Within DD-RSH-CAM, argon in an interstitial position in rock-salt magnesium monoxide is found to have a nearest-neighbour distance dNN of Ar (neighbour: Mg), charge 0 of 2.16 Å.